Simulation summary

- In3Pt2 (#164), under uniaxial strain of -3% in the [11-20] direction: r²SCAN cell parameter a 4.581 Å, c 5.639 Å, density 12.18 g/cm3, average nearest-neighbour interatomic distance 2.740 Å, shortest Pt–X distance (X in the first shell) 2.734 Å, longest Pt bond length in the first coordination shell 3.307 Å; vs expt.: unstrained In3Pt2 (D5_13, P-3m1): a = 4.53, c = 5.51 Å